Q: What does DFT (r2SCAN) give for tetragonal Pd$_{14}$NbSb (P4/mmm)?
A: The size of the Sb NMR quadrupolar coupling C$_Q$ is 62.9 MHz and the maximum antimony nuclear quadrupole resonance (NQR) frequency is 18.9 MHz.

Q: What does r²SCAN+rVV10 give for monoclinic C$_8$H$_8$Br$_2$F$_2$ (P2$_1$/c)?
A: The compression modulus is 11 GPa.

Q: What does DFT (r2SCAN) give for 121Sb Mössbauer spectroscopy of pyrochlore Hg$_2$Sb$_2$O$_7$?
A: The antimony isomer shift referenced to InSb is 8.81 mm/s, the quadrupole coupling eQV_zz at the Sb site is 1.17 mm/s, the V$_{zz}$(Sb) is -2.66 ×10²¹ V/m² and the antimony electric field gradient (EFG) asymmetry parameter is 0.00.

Task: estimate the DFT (r2SCAN) result for orthorhombic ZnSm$_2$BaO$_5$ (Pnma).
Answer: bulk modulus B 132 GPa

Q: What does r²SCAN+rVV10 give for LaZnInTe3 (#63)?
A: The 44 component of the elastic stiffness tensor in Voigt notation is 0.3 GPa, the 55 component of the elastic stiffness tensor in Voigt notation is 18.8 GPa and the 66 component of the elastic stiffness tensor in Voigt notation is 20.1 GPa.

Q: What does DFT (r2SCAN) give for hexagonal Rh$_3$Sc$_3$Ge$_2$Si (P$\bar{6}$2m)?
A: The reflectivity at 450 nm is 46 %, the reflectivity at 550 nm is 43 %, the reflectivity at 633 nm is 48 % and the reflectivity at 650 nm is 49 %.

Q: What does DFT (r2SCAN) give for orthorhombic Ti$_3$Si$_4$ (Cmcm)?
A: The E$_{form}$ is -0.58 eV/atom.

Task: estimate the DFT (r2SCAN) result for hexagonal Ag$_5$Ca (P6/mmm).
Answer: compression modulus 76 GPa

Q: What does r²SCAN+rVV10 give for orthorhombic Ba$_3$GeS$_5$ (Pnma)?
A: The bandgap pressure coefficient α$_P$ is 2.9 meV/GPa, the calculated volume deformation potential of the band gap a$_V$ is -0.13 eV, the calculated a$_V$ (lowest direct gap) is -0.23 eV and the bulk modulus B is 43.5 GPa.

Q: What does DFT (r2SCAN) give for monoclinic AgCu$_2$Ca$_2$ (C2/c)?
A: The CIE L* is 86, the redness (a*) is -3, the CIE 1976 b* coordinate is 11 and the C* is 12.

Task: estimate the r²SCAN+rVV10 result for trigonal Y$_2$N (P$\bar{3}$m1).
Answer: density of states at the Fermi level 0.42 per eV per atom

Experimentally, Sm2Ti2O7 (Fd-3m) has an optical gap of 3.8 eV (pyrochlore, powder, 298 K, direct, UV-visible absorption Tauc plot).
Q: What does hybrid DFT (HSE06) give for Sm2Ti2O7 (Fd-3m) (remark: 4f levels left out)?
A: The calculated minimum direct band gap is 4.48 eV.